{"compound": "gaseous Si(CF3)(NMe2)3", "method": "PBE0-D3(BJ)", "R(Si-C), central atom-ligand [Å]": 1.959, "R(Si-N), central atom-ligand [Å]": 1.702, "q_IAO of the central Si [e]": 1.38, "atoms-in-molecules (AIM) charge of the central Si atom [e]": 3.09}
{"compound": "the first transition state in the aqueous oxidation of the Si-C bond of Si(OH)3-CH3 (a cluster model of a low-k organosilicate) by HO2⁻", "system": "3 further explicit waters, etchant at 1 mol/L, multistep oxidation; at this point: Si-O forms", "method": "B3LYP-D4/C-PCM", "Si–C_LG distance (LG: leaving group) [Å]": 1.864, "absolute value of the imaginary frequency [cm^-1]": 126, "internuclear distance of the nascent Si–O bond [Å]": 2.316, "angle between the incoming and leaving groups at the reaction center [°]": 79}
{"compound": "the gas-phase ligand exchange SiCl(CH3)3 + Si2H6 → SiHCl(CH3)2 + CH3SiH2SiH3", "method": "ωB97X-D3(BJ)", "reacting Si-C bond length in reactant 1 [Å]": 1.86, "Mayer bond index for the Si-C bond that reacts in the first reactant": 1.15, "net charge on the Si atom in reactant 1 by Hirshfeld partitioning [e]": 0.39, "length of the reacting Si–H bond in the second reactant [Å]": 1.49, "Mayer's bond order for the reacting silicon-hydrogen bond in the second-listed reactant": 0.95, "Si Hirshfeld charge (reaction site, second reactant) [e]": 0.2}
{"compound": "first-order saddle point on the gas-phase potential energy surface for Al(CH3)3 + SiF(OSiH3)3 → Al(CH3)2F + Si(CH3)(OSiH3)3", "system": "singlet path; second reactant: a molecular model of a fluoride; surface modeled: silica", "method": "ωB97X-D3(BJ)", "distance between the Si and C atoms of the bond being made [Å]": 2.25, "Mayer bond order (MBO) of the Si–C bond being formed": 0.53}